DFT results

| Compound | Symmetry | System | experiment | Functional | Remark | Hole mass (harmonic mean over directions) [m_e] |
|---|---|---|---|---|---|---|
| CoPSe4 | C2/m | - | - | vdW-DF-C09 | - | 0.779 |
| SnGeS4 | P-42c | in the SnGeSe4 lattice | - | TASK | - | 2.998 |
| rhombohedral potassium metaniobate | R3m | - | - | PBEsol | doubtful | 1.666 |
| TlGaF6 | R-3 | +1.5% (0001) biaxial strain | - | GLLB-SC | doubtful | 2.324 |
| Ga4TeSe3 | P63mc | +1.5% strain applied along the [1-100] axis | - | r²SCAN+D4 | - | 0.216 |
| zirconium orthogermanate | P4/nbm | -1% (001) biaxial strain | - | r²SCAN | doubtful | 2.068 |
| Ba2GaNbO6 | Fm-3m | - | - | TASK | doubtful | 1.365 |
| wurtz-stannite MgCu2SiS4 | - | -1% (001) biaxial strain | - | r²SCAN | - | 0.914 |
| Pb3Nb2O8 | R-3m | in the Ba3Nb2O8 lattice | - | LDA | doubtful | 3.285 |
| SrAg2S2 | I4/mmm | - | - | r²SCAN | doubtful | 0.667 |
| zinc-blende cadmium(II) sulfide | - | - | CdS (wurtzite, P63mc): hole mass = 0.8 m_e | v2-sregTM | - | 0.333 |
| Fr4NaAg3S4 | C2/m | at a pressure of 4 GPa | - | r²SCAN | - | 1.037 |
| CaPdO3 | P63mc | - | - | HLE17 | - | 2.452 |
| Mg2Cd5Se7 | R3m | - | - | r²SCAN | - | 0.376 |
| C14H12N2O4 | P-1 | at a pressure of 6 GPa | - | sX-LDA | doubtful | 1.630 |
| chalcopyrite zinc silicon diarsenide | - | - | - | r²SCAN | - | 0.193 |